{"compound": "methyl-functionalized amorphous SiO2 (model of SiOCH) with 2.8 Si-CH3/nm² and 1.4 OH/nm²", "system": "reaction O-H* + Ge2H6 → O-GeH2(GeH3)* + H2, 1.45 nm² cell, gas at 10 Pa", "method": "transition-state theory on HSE06-D3(BJ)//r2SCAN+rVV10", "remark": "r2SCAN+rVV10 missed its lab check on sticking probabilities; one patch of a glass that a learned potential made; the slab may have a lower form", "Arrhenius activation energy of the reaction from the adsorbed state (250 °C) [eV]": 1.93, "log10 of the rate constant of the reaction from the adsorbed state in s⁻¹ (250 °C)": -6.7, "log10 of the reverse rate constant in s⁻¹ (250 °C)": -8.2, "log10 of the reaction probability per collision (250 °C)": -17.8}
{"compound": "amorphous Si3N4 with 4.3 NH2 and 4.3 NH per nm²", "system": "reaction [C2H4S2]H* + HfCl4 → [C2H4S2]HfCl3* + HCl at a full inhibitor layer of 1,2-ethanedithiol (bound by ethanedithiol + NH2* → C2H5S2* + NH3; 3.4 per nm²), 1.16 nm² cell, gas at 10 Pa", "method": "transition-state theory on ωB97M-V//r2SCAN+rVV10", "remark": "not checked against measurements; its edge-sharing tetrahedra may be unusually reactive; one patch of a glass that a learned potential made; the reference layer relaxed to a lower form; the slab has a lower form; with estimated vibrations", "Arrhenius activation energy of the reaction from the adsorbed state (250 °C) [eV]": 1.18, "log10 of the rate constant of the reaction from the adsorbed state in s⁻¹ (250 °C)": 1.8, "log10 of the reverse rate constant in s⁻¹ (250 °C)": 12.5, "log10 of the reaction probability per collision (250 °C)": -3.8}
{"compound": "clean (110) surface of molybdenum", "system": "reaction Mo(NMe2)4 → Mo(NMe2)3* + NMe2* (Mo(NMe2)4 = tetrakis(dimethylamido)molybdenum) at a full inhibitor layer of acetic acid (bound by AcOH → C2H3O* + O* + ½ H2; 3.9 per nm²), less one molecule per cell,, 1.54 nm² cell, gas at 10 Pa", "method": "transition-state theory on rev-vdW-DF2//r2SCAN+rVV10", "remark": "not checked against measurements; each molecule is taken to wait as the bound ion; its electronic state is in doubt; the adsorbed precursor is ionized, so this holds only at about one per cell; with estimated vibrations", "Arrhenius activation energy of the reaction from the adsorbed state (250 °C) [eV]": 0.37, "log10 of the rate constant of the reaction from the adsorbed state in s⁻¹ (250 °C)": 5.8, "log10 of the forward rate per site in s⁻¹, ignoring the reverse reaction (250 °C)": 3.8}
{"compound": "amorphous Al2O3 with 7.2 OH per 100 Å² of surface", "system": "reaction OH* + FC6H4NH2 → C6H5FN* + H2O, 1.11 nm² cell, gas at 10 Pa", "method": "transition-state theory on optB88-vdW//r2SCAN+rVV10", "remark": "r2SCAN+rVV10 missed its lab check on sticking probabilities; one patch of a glass that a learned potential made; the slab has a lower form", "Arrhenius activation energy of the reaction from the adsorbed state (250 °C) [eV]": 1.40, "log10 of the rate constant of the reaction from the adsorbed state in s⁻¹ (250 °C)": -1.1, "log10 of the reverse rate constant in s⁻¹ (250 °C)": 8.4, "log10 of the reaction probability per collision (250 °C)": -6.2}
{"compound": "amorphous TiO2 with 4.1 OH per nm²", "system": "reaction Ru(dmbd)(CO)3 → Ru(dmbd)(CO)2* + CO (Ru(dmbd)(CO)3 = tricarbonyl(2,3-dimethylbutadiene)ruthenium), 1.46 nm² cell, gas at 10 Pa", "method": "transition-state theory on HSE06-D3(BJ)//r2SCAN+rVV10", "remark": "r2SCAN+rVV10 missed its lab check on sticking probabilities; one patch of a glass that a learned potential made; with estimated vibrations", "Arrhenius activation energy of the reaction from the adsorbed state (250 °C) [eV]": 1.85, "log10 of the rate constant of the reaction from the adsorbed state in s⁻¹ (250 °C)": -4.6, "log10 of the reverse rate constant in s⁻¹ (250 °C)": 7.6, "log10 of the reaction probability per collision (250 °C)": -12.3}
{"compound": "clean (111) surface of copper", "system": "reaction Ru(chd)(CO)3 → Ru(chd)(CO)2* + CO* (Ru(chd)(CO)3 = tricarbonyl(1,3-cyclohexadiene)ruthenium), 0.88 nm² cell, gas at 10 Pa", "method": "transition-state theory on rev-vdW-DF2//r2SCAN+rVV10", "remark": "this method missed its lab check on sticking probabilities; a lower, reacted state exists; with estimated vibrations", "Arrhenius activation energy of the reaction from the adsorbed state (250 °C) [eV]": 0.16, "log10 of the rate constant of the reaction from the adsorbed state in s⁻¹ (250 °C)": 11.4, "log10 of the reverse rate constant in s⁻¹ (250 °C)": 3.9, "log10 of the forward rate per site in s⁻¹, ignoring the reverse reaction (250 °C)": 2.3}
{"compound": "clean (0001) surface of ruthenium", "system": "reaction Ru(PhEt)(Et-chd) → Ru(PhEt)* + Et-chd* (Ru(PhEt)(Et-chd) = (1-ethyl-1,4-cyclohexadiene)(ethylbenzene)ruthenium) at a full inhibitor layer of 3-hexyne (bound by hexyne → C6H9* + ½ H2; 3.2 per nm²), less one molecule per cell,, 1.57 nm² cell, gas at 10 Pa", "method": "transition-state theory on rev-vdW-DF2//r2SCAN+rVV10", "remark": "not checked against measurements; from a constrained structure, not a true saddle; with estimated vibrations", "Arrhenius activation energy of the reaction from the adsorbed state (250 °C) [eV]": 4.69, "log10 of the rate constant of the reaction from the adsorbed state in s⁻¹ (250 °C)": -30.2, "log10 of the reaction probability per collision (250 °C)": -44.8}
{"compound": "clean TiN(100)", "system": "reaction MoO2Cl2 → MoO2Cl* + Cl* at a full inhibitor layer of diethyl sulfide (bound by Et2S → C2H5S* + C2H5*; 2.2 per nm²), 1.78 nm² cell, gas at 10 Pa", "method": "transition-state theory on rev-vdW-DF2//r2SCAN+rVV10", "remark": "not checked against measurements; its electronic state is in doubt; with estimated vibrations", "Arrhenius activation energy of the reaction from the adsorbed state (400 °C) [eV]": 1.03, "log10 of the rate constant of the reaction from the adsorbed state in s⁻¹ (400 °C)": 5.5, "log10 of the reverse rate constant in s⁻¹ (400 °C)": 3.2, "log10 of the forward rate per site in s⁻¹, ignoring the reverse reaction (400 °C)": 4.1}
{"compound": "amorphous HfO2 with 6.7 OH per 100 Å² of surface", "system": "reaction OH* + toluidine → C7H8N* + H2O (toluidine = p-toluidine), 1.19 nm² cell, gas at 10 Pa", "method": "transition-state theory on optB88-vdW//r2SCAN+rVV10", "remark": "r2SCAN+rVV10 missed its lab check on sticking probabilities; one patch of a glass that a learned potential made; with estimated vibrations", "Arrhenius activation energy of the reaction from the adsorbed state (250 °C) [eV]": 1.01, "log10 of the rate constant of the reaction from the adsorbed state in s⁻¹ (250 °C)": 3.1, "log10 of the reaction probability per collision (250 °C)": -6.8}
{"compound": "clean (110) surface of tungsten", "system": "reaction [CHO2]* + MoCl5 → Cl* + [CHO2]MoCl4* at a full inhibitor layer of HCOOH (bound by HCOOH → CHO2* + ½ H2; 7.4 per nm²), 1.48 nm² cell, gas at 10 Pa", "method": "transition-state theory on optB88-vdW//r2SCAN+rVV10", "remark": "not checked against measurements; with estimated vibrations", "Arrhenius activation energy of the reaction from the adsorbed state (400 °C) [eV]": 1.50, "log10 of the rate constant of the reaction from the adsorbed state in s⁻¹ (400 °C)": 2.0, "log10 of the reverse rate constant in s⁻¹ (400 °C)": 6.2, "log10 of the forward rate per site in s⁻¹, ignoring the reverse reaction (400 °C)": 1.4}
{"compound": "(0001) face of 4H-SiC with a single hydrogen atom on every outermost silicon", "system": "reaction Si-H* + Ru(EtCp)2 → Si-Ru(EtCp)* + EtCpH (Ru(EtCp)2 = bis(ethylcyclopentadienyl)ruthenium), 0.98 nm² cell, gas at 10 Pa", "method": "transition-state theory on optB88-vdW//r2SCAN+rVV10", "remark": "r2SCAN+rVV10 missed its lab check on sticking probabilities; a lower path may exist; crowded by its periodic images; on the hexagonally stacked one of this polytype's two terraces; the saddle covers only part of the step; the saddle may be that of another motion", "Arrhenius activation energy of the reaction from the adsorbed state (250 °C) [eV]": 3.24, "log10 of the rate constant of the reaction from the adsorbed state in s⁻¹ (250 °C)": -18.6}
{"compound": "hydroxylated monoclinic ZrO2(-111) facet bearing 4.5 bridging OH groups per square nanometer", "system": "reaction O-H* + Ru(EtCp)2 → O-Ru(EtCp)* + EtCpH (Ru(EtCp)2 = bis(ethylcyclopentadienyl)ruthenium) at a full inhibitor layer of acetic acid (bound by AcOH + OH* → C2H3O2* + H2O; 4.5 per nm²), less one molecule per cell,, 1.33 nm² cell, gas at 10 Pa", "method": "transition-state theory on r2SCAN+rVV10", "remark": "not checked against measurements; with estimated vibrations", "Arrhenius activation energy of the reaction from the adsorbed state (250 °C) [eV]": 3.00, "log10 of the prefactor of the reaction from the adsorbed state in s⁻¹ (250 °C)": 12.5, "log10 of the rate constant of the reaction from the adsorbed state in s⁻¹ (250 °C)": -16.4, "log10 of the reverse rate constant in s⁻¹ (250 °C)": 5.4, "log10 of the reaction probability per collision (250 °C)": -24.8}
{"compound": "amorphous Ta2O5 with 4.7 OH per 100 Å² of surface", "system": "reaction O-H* + Mo(C6H6)2 → O-Mo(C6H6)(C6H6·H)*, 1.27 nm² cell, gas at 10 Pa", "method": "transition-state theory on optB88-vdW//r2SCAN+rVV10", "remark": "r2SCAN+rVV10 missed its lab check on sticking probabilities; a lower path may exist; one patch of a glass that a learned potential made; the slab has a lower form", "Arrhenius activation energy of the reaction from the adsorbed state (250 °C) [eV]": 1.07, "log10 of the rate constant of the reaction from the adsorbed state in s⁻¹ (250 °C)": 1.6, "log10 of the reverse rate constant in s⁻¹ (250 °C)": 2.3}